{"formula": "Zr8Rh3Ag", "sg": "P4/mmm, no. 123", "xc": "r2SCAN", "net magnetic moment [μB per atom]": 0.00}
{"formula": "Zr2Sn3O10", "sg": "C2/m, no. 12", "xc": "r2SCAN", "net magnetic moment [μB per atom]": 0.00}
{"formula": "LuPaIr2", "sg": "Pmc2_1, no. 26", "xc": "r2SCAN", "net magnetic moment [μB per atom]": 0.00}
{"formula": "SiTe4", "sg": "P-4, no. 81", "xc": "r2SCAN", "net magnetic moment [μB per atom]": 0.00}
{"formula": "LaAu2Ge", "sg": "Cmcm", "xc": "PBE", "net magnetic moment [μB per atom]": 0.00}
{"formula": "Li4SbS2Br3", "sg": "P2_1/m, no. 11", "xc": "r2SCAN", "net magnetic moment [μB per atom]": 0.00}
{"formula": "AlPO4", "sg": "Cc", "xc": "r²SCAN0", "net magnetic moment [μB per atom]": 0.00}
{"formula": "KH3CO", "sg": "P2_1/m, no. 11", "xc": "r2SCAN", "net magnetic moment [μB per atom]": 0.00}
{"formula": "Cr2ThSi2O8", "sg": "P422, no. 89", "xc": "r²SCAN+U", "net magnetic moment [μB per atom]": 0.00}
{"formula": "Sr2NpPd6", "sg": "P-3m1, no. 164", "xc": "PBE", "net magnetic moment [μB per atom]": 0.00}
{"formula": "MgMnO2(OH)2", "sg": "Fdd2, no. 43", "xc": "PBE", "net magnetic moment [μB per atom]": 0.00}
{"formula": "TbAl2", "sg": "P6/mmm, no. 191", "xc": "r2SCAN", "remark": "4f moments left out", "net magnetic moment [μB per atom]": 0.00, "measured": "TbAl2 (phase not stated): saturation moment per atom = 2.87 μB (4.2 K)"}
{"formula": "NaNpO3", "sg": "Im-3, no. 204", "xc": "r2SCAN", "net magnetic moment [μB per atom]": 0.40}
{"formula": "LiCo2F6", "sg": "P312", "xc": "r²SCAN+U", "net magnetic moment [μB per atom]": 0.11}
{"formula": "post-perovskite NaIrO3", "xc": "r²SCAN+rVV10", "remark": "the magnetic order is undecided", "net magnetic moment [μB per atom]": 0.03}
{"formula": "LuNi2In", "sg": "Fm-3m, no. 225", "xc": "r2SCAN", "net magnetic moment [μB per atom]": 0.00}